Computed values

RPBE run on Pd5AgP [P4/mmm] (remark: not checked against measurements) finished: specific Sharvin conductance, (001) plane = 0.551 ×10¹⁵ S/m², specific Sharvin conductance, (100) plane = 0.545 ×10¹⁵ S/m², specific Sharvin conductance, (110) plane = 0.585 ×10¹⁵ S/m², specific Sharvin conductance, (101) plane = 0.558 ×10¹⁵ S/m², specific Sharvin conductance, (111) plane = 0.574 ×10¹⁵ S/m², orientation-averaged ballistic conductance per unit area = 0.560 ×10¹⁵ S/m²
LAK run on LiRhAl2 [Fm-3m], r2SCAN structure finished: specific Sharvin conductance, (001) plane = 0.897 ×10¹⁵ S/m², specific Sharvin conductance, (110) plane = 0.885 ×10¹⁵ S/m², specific Sharvin conductance, (111) plane = 0.899 ×10¹⁵ S/m²
GGA-PBEsol run on Al2NiSc [Cmcm], r2SCAN structure, axes a < c < b finished: specific Sharvin conductance, (001) plane = 0.351 ×10¹⁵ S/m², specific Sharvin conductance, (100) plane = 0.553 ×10¹⁵ S/m², specific Sharvin conductance, (010) plane = 0.418 ×10¹⁵ S/m², specific Sharvin conductance, (110) plane = 0.558 ×10¹⁵ S/m², specific Sharvin conductance, (101) plane = 0.508 ×10¹⁵ S/m², specific Sharvin conductance, (011) plane = 0.406 ×10¹⁵ S/m²
HSE06 run on NbAu2 [P6/mmm], r2SCAN structure (remark: the lattice has imaginary phonons at 295 K in one or more functionals) finished: specific Sharvin conductance, (0001) plane = 0.600 ×10¹⁵ S/m², specific Sharvin conductance, (10-10) plane = 0.225 ×10¹⁵ S/m², specific Sharvin conductance, (11-20) plane = 0.230 ×10¹⁵ S/m², specific Sharvin conductance, (10-11) plane = 0.533 ×10¹⁵ S/m²
r2SCAN + spin-orbit coupling run on YNi2Al3 [P6/mmm], r2SCAN structure finished: specific Sharvin conductance, (0001) plane = 0.461 ×10¹⁵ S/m², specific Sharvin conductance, (10-10) plane = 0.388 ×10¹⁵ S/m², specific Sharvin conductance, (11-20) plane = 0.386 ×10¹⁵ S/m², specific Sharvin conductance, (10-11) plane = 0.471 ×10¹⁵ S/m²
r²SCAN run on LaPdIn2 [Cmcm], r2SCAN structure, axes a < c < b finished: specific Sharvin conductance, (111) plane = 0.424 ×10¹⁵ S/m²
GGA-PBEsol run on Lu2AlSi2 [Immm], r2SCAN structure, axes a < b < c finished: specific Sharvin conductance, (111) plane = 0.527 ×10¹⁵ S/m²
r²SCAN run on Lu3Ir3Ga8 [Immm], r2SCAN structure, axes a < b < c finished: specific Sharvin conductance, (111) plane = 0.392 ×10¹⁵ S/m²
r2SCAN + spin-orbit coupling run on L1₂-ordered Pt3Ag, r2SCAN structure finished: specific Sharvin conductance, (001) plane = 0.985 ×10¹⁵ S/m², specific Sharvin conductance, (110) plane = 0.987 ×10¹⁵ S/m², specific Sharvin conductance, (111) plane = 0.972 ×10¹⁵ S/m²
r²SCAN run on NaTl-type LiGa, r2SCAN structure finished: specific Sharvin conductance, (001) plane = 0.0953 ×10¹⁵ S/m², specific Sharvin conductance, (110) plane = 0.0947 ×10¹⁵ S/m², specific Sharvin conductance, (111) plane = 0.0934 ×10¹⁵ S/m²
HSE06 run on CaPtCd [Pnma], r2SCAN structure, axes b < a < c finished: specific Sharvin conductance, (001) plane = 0.454 ×10¹⁵ S/m², specific Sharvin conductance, (100) plane = 0.408 ×10¹⁵ S/m², specific Sharvin conductance, (010) plane = 0.411 ×10¹⁵ S/m², specific Sharvin conductance, (110) plane = 0.447 ×10¹⁵ S/m², specific Sharvin conductance, (101) plane = 0.421 ×10¹⁵ S/m², specific Sharvin conductance, (011) plane = 0.447 ×10¹⁵ S/m²
HSE06 run on OsAl [Pm-3m] (remark: not checked against measurements) finished: specific Sharvin conductance, (001) plane = 1.25 ×10¹⁵ S/m², specific Sharvin conductance, (110) plane = 1.35 ×10¹⁵ S/m², specific Sharvin conductance, (111) plane = 1.37 ×10¹⁵ S/m², orientation-averaged ballistic conductance per unit area = 1.33 ×10¹⁵ S/m²
LAK run on YNi4Si [Cmmm], with the a axis shorter than b (remark: not checked against measurements) finished: specific Sharvin conductance, (111) plane = 0.652 ×10¹⁵ S/m², orientation-averaged ballistic conductance per unit area = 0.664 ×10¹⁵ S/m²
GGA-PBEsol run on Na3B20 [Cmmm], r2SCAN structure, axes c < a < b finished: specific Sharvin conductance, (111) plane = 0.230 ×10¹⁵ S/m²
r2SCAN + spin-orbit coupling run on MgAlSi [Pnma] (remark: not checked against measurements) finished: specific Sharvin conductance, (001) plane = 0.566 ×10¹⁵ S/m², specific Sharvin conductance, (100) plane = 0.274 ×10¹⁵ S/m², specific Sharvin conductance, (010) plane = 0.658 ×10¹⁵ S/m², specific Sharvin conductance, (110) plane = 0.580 ×10¹⁵ S/m², specific Sharvin conductance, (101) plane = 0.409 ×10¹⁵ S/m², specific Sharvin conductance, (011) plane = 0.622 ×10¹⁵ S/m²
GGA-PBEsol run on W3NiB3 [Cmcm], r2SCAN structure, axes a < b < c finished: specific Sharvin conductance, (001) plane = 0.479 ×10¹⁵ S/m², specific Sharvin conductance, (100) plane = 0.483 ×10¹⁵ S/m², specific Sharvin conductance, (010) plane = 0.535 ×10¹⁵ S/m², specific Sharvin conductance, (110) plane = 0.494 ×10¹⁵ S/m², specific Sharvin conductance, (101) plane = 0.484 ×10¹⁵ S/m², specific Sharvin conductance, (011) plane = 0.539 ×10¹⁵ S/m²
r2SCAN + spin-orbit coupling run on hexagonal YSi2, r2SCAN structure (remark: the lattice has imaginary phonons at 295 K in one or more functionals) finished: specific Sharvin conductance, (0001) plane = 0.678 ×10¹⁵ S/m², specific Sharvin conductance, (10-10) plane = 1.03 ×10¹⁵ S/m², specific Sharvin conductance, (11-20) plane = 1.05 ×10¹⁵ S/m², specific Sharvin conductance, (10-11) plane = 0.907 ×10¹⁵ S/m²
r²SCAN run on CoPtO2 [R-3m], r2SCAN structure finished: specific Sharvin conductance, (0001) plane = 0.00876 ×10¹⁵ S/m², specific Sharvin conductance, (10-10) plane = 0.413 ×10¹⁵ S/m², specific Sharvin conductance, (11-20) plane = 0.448 ×10¹⁵ S/m², specific Sharvin conductance, (10-11) plane = 0.409 ×10¹⁵ S/m²
r²SCAN run on Zr5CSb3 [P63/mcm], r2SCAN structure finished: specific Sharvin conductance, (0001) plane = 0.370 ×10¹⁵ S/m², specific Sharvin conductance, (10-10) plane = 0.237 ×10¹⁵ S/m², specific Sharvin conductance, (11-20) plane = 0.241 ×10¹⁵ S/m², specific Sharvin conductance, (10-11) plane = 0.331 ×10¹⁵ S/m²
HSE06 run on Li2AgSn [F-43m] (remark: not checked against measurements) finished: specific Sharvin conductance, (001) plane = 0.612 ×10¹⁵ S/m², specific Sharvin conductance, (110) plane = 0.611 ×10¹⁵ S/m², specific Sharvin conductance, (111) plane = 0.626 ×10¹⁵ S/m², orientation-averaged ballistic conductance per unit area = 0.617 ×10¹⁵ S/m²
r²SCAN run on rock-salt LuS [Fm-3m] (remark: not checked against measurements) finished: specific Sharvin conductance, (001) plane = 0.741 ×10¹⁵ S/m², specific Sharvin conductance, (110) plane = 0.815 ×10¹⁵ S/m², specific Sharvin conductance, (111) plane = 0.843 ×10¹⁵ S/m², orientation-averaged ballistic conductance per unit area = 0.803 ×10¹⁵ S/m²
r2SCAN + spin-orbit coupling run on ZrNiGa [P-62m] (remark: not checked against measurements; the lattice has imaginary phonons at 295 K in one or more functionals) finished: specific Sharvin conductance, (0001) plane = 0.573 ×10¹⁵ S/m², specific Sharvin conductance, (10-10) plane = 0.0846 ×10¹⁵ S/m², specific Sharvin conductance, (11-20) plane = 0.0855 ×10¹⁵ S/m², specific Sharvin conductance, (10-11) plane = 0.495 ×10¹⁵ S/m², orientation-averaged ballistic conductance per unit area = 0.298 ×10¹⁵ S/m²
LAK run on Rh3In2S2 [R-3m], r2SCAN structure finished: specific Sharvin conductance, (0001) plane = 0.332 ×10¹⁵ S/m², specific Sharvin conductance, (10-10) plane = 0.363 ×10¹⁵ S/m², specific Sharvin conductance, (11-20) plane = 0.364 ×10¹⁵ S/m², specific Sharvin conductance, (10-11) plane = 0.373 ×10¹⁵ S/m²
LAK run on NiGa5 [I4/mcm], r2SCAN structure finished: specific Sharvin conductance, (001) plane = 0.513 ×10¹⁵ S/m², specific Sharvin conductance, (100) plane = 0.286 ×10¹⁵ S/m², specific Sharvin conductance, (110) plane = 0.263 ×10¹⁵ S/m², specific Sharvin conductance, (101) plane = 0.391 ×10¹⁵ S/m², specific Sharvin conductance, (111) plane = 0.353 ×10¹⁵ S/m²
LAK run on orthorhombic OsB2 [Pmmn], r2SCAN structure, axes a < c < b finished: specific Sharvin conductance, (111) plane = 0.469 ×10¹⁵ S/m²
r2SCAN + spin-orbit coupling run on CaGa4 [I4/mmm], r2SCAN structure finished: specific Sharvin conductance, (001) plane = 0.192 ×10¹⁵ S/m², specific Sharvin conductance, (100) plane = 0.421 ×10¹⁵ S/m², specific Sharvin conductance, (110) plane = 0.402 ×10¹⁵ S/m², specific Sharvin conductance, (101) plane = 0.395 ×10¹⁵ S/m², specific Sharvin conductance, (111) plane = 0.389 ×10¹⁵ S/m²
GGA-PBEsol run on Pt5CdAs [P4/mmm], r2SCAN structure finished: specific Sharvin conductance, (001) plane = 0.486 ×10¹⁵ S/m², specific Sharvin conductance, (100) plane = 0.483 ×10¹⁵ S/m², specific Sharvin conductance, (110) plane = 0.486 ×10¹⁵ S/m², specific Sharvin conductance, (101) plane = 0.503 ×10¹⁵ S/m², specific Sharvin conductance, (111) plane = 0.499 ×10¹⁵ S/m²
r²SCAN run on Sc6Pb5 [Ibam], r2SCAN structure, axes c < a < b finished: specific Sharvin conductance, (111) plane = 0.176 ×10¹⁵ S/m²
r2SCAN + spin-orbit coupling run on NaAu2 [Fd-3m], r2SCAN structure finished: specific Sharvin conductance, (001) plane = 0.473 ×10¹⁵ S/m², specific Sharvin conductance, (110) plane = 0.474 ×10¹⁵ S/m², specific Sharvin conductance, (111) plane = 0.450 ×10¹⁵ S/m²
GGA-PBEsol run on BaMg4Ge3 [P4/mmm], r2SCAN structure finished: specific Sharvin conductance, (001) plane = 0.0815 ×10¹⁵ S/m², specific Sharvin conductance, (100) plane = 0.111 ×10¹⁵ S/m², specific Sharvin conductance, (110) plane = 0.121 ×10¹⁵ S/m², specific Sharvin conductance, (101) plane = 0.112 ×10¹⁵ S/m², specific Sharvin conductance, (111) plane = 0.118 ×10¹⁵ S/m²
HSE06 run on BaZn2Si2 [I4/mmm], r2SCAN structure finished: specific Sharvin conductance, (001) plane = 0.198 ×10¹⁵ S/m², specific Sharvin conductance, (100) plane = 0.264 ×10¹⁵ S/m², specific Sharvin conductance, (110) plane = 0.250 ×10¹⁵ S/m², specific Sharvin conductance, (101) plane = 0.258 ×10¹⁵ S/m², specific Sharvin conductance, (111) plane = 0.249 ×10¹⁵ S/m²
r²SCAN run on ZrMoSi [Pnma], r2SCAN structure, axes b < a < c finished: specific Sharvin conductance, (111) plane = 0.324 ×10¹⁵ S/m²